DFT results

SevenNet-0+D3(BJ) (machine-learned potential) gives MgSiNSb (P3m1, trigonal) (remark: doubtful: it relaxed to a cell whose proportions differ from the given one's by over 8%; without LO-TO splitting) a highest Γ-point phonon frequency of 831 cm-1.
PBEsol predicts that ordered Sn0.75Si0.25C (P-43m, cubic) has a mean atomic volume of 14.3 Å³ per atom.
PBEsol+D3(BJ) gives Mg6ZnSe7 (R-3m) a hole conductivity effective mass (directional harmonic mean) of 0.653 m_e.
PBE+U gives Ba3CrTaO7 (I4mm, tetragonal) a maximum local spin moment of 2.900 Bohr magnetons.
TPSS predicts that ordered InCl0.75Br0.25 (P4/mmm, tetragonal) (remark: doubtful: it includes the strain energy of another functional's geometry) has a ΔEf of -0.74 eV per atom.
PBEsol gives Au2SnCO (Amm2, orthorhombic) a ΔEf of 0.37 eV per atom.
PBE predicts that AlInO3 (R3c, rhombohedral) has a mean atomic volume of 10.6 Å³ per atom.
PET-OMat-S (machine-learned potential) gives MgZrAgTl (F-43m, cubic) a Hill shear modulus of 20.60 GPa, a Young's modulus E in the Hill approximation of 56.53 GPa, a second-order elastic constant C11 of 85.68 GPa, a second-order elastic constant C12 of 67.54 GPa, a second-order elastic constant C44 of 35.34 GPa and a VRH Poisson's ratio of 0.372.
SevenNet-0 (machine-learned potential) gives Ta4CN (P31m, trigonal) a mean atomic volume of 13.8 Å³ per atom.
WC predicts that Ni2CuInBi (P3m1, trigonal) (lattice fixed to that of Ni2AuInBi) has a D(E) averaged from about 0.2 eV below to about 0.2 eV above EF of 0.371 states/eV per atom.
rev-vdW-DF2 gives TiO2 (P3_221, trigonal) a lowest ω_opt(Γ) (< 0 if imaginary) of 108.0 cm-1.
PBEsol gives BaPbSn2O6 (Amm2, orthorhombic) (+0.5% equibiaxial strain in (001)) a lowest ω_opt(Γ) (< 0 if imaginary) of -38.39 cm-1.
SevenNet-0 (machine-learned potential) predicts that Ca2TeO5 (C2/c) has a lowest ω_opt(Γ) (< 0 if imaginary) of 75.43 cm-1.
rev-vdW-DF2 gives Al2PBr (P-6m2, hexagonal) (under an applied pressure of 4 GPa) an a of 3.678 Å, a lattice constant c of 15.93 Å, a ρ of 2.933 g cm⁻³, an average nearest-neighbour interatomic distance of 2.408 Å, a shortest center-to-vertex distance in the Br coordination polyhedron of 2.398 Å and a d_max from Br to its first coordination shell of 2.398 Å.
rVV10 predicts that ScGe2SbTe5 (P3m1, trigonal) (-2.4% equibiaxial strain in (0001)) has an electron effective mass m* of 0.95 m_e.
As measured, FeO (Fm-3m) has a density of 5700 kg/m³ (cubic, 298 K) and a = 4.311 Å (NaCl type, on Fe boundary). PBEsol gives rock-salt FeO (initial symmetry I4/mmm) a ρ of 6.222 g cm⁻³, an average nearest-neighbour interatomic distance of 2.124 Å, an a of 4.249 Å and a minimum distance from Fe to any other atom of 2.124 Å.